Simulation summary

[r2SCAN+D4] tetragonal In3Hg2Ag3Se8 in P-4: E_f = -0.4 eV per atom
[r2SCAN+rVV10] monoclinic Al8Pt2RhCo3 in Cm: DOS near EF (about ±0.4 eV) = 0.366 states/eV per atom, excess enthalpy over a mechanical mixture of R-3m Co2PtAl4 and R-3m Rh2PtAl4 = 4.352 meV per atom
[PBEsol+D3] rhombohedral Au3Ba2 in R-3m, (10-11)-oriented surface, 12.2-Å-thick slab (remark: doubtful: it includes the strain energy of another functional's geometry): surface energy per unit area = 0.9 J m-2
[AM05] monoclinic Ni2CoTiSi2 in P21/m: DOS near EF (about ±0.4 eV) = 0.670 states/eV per atom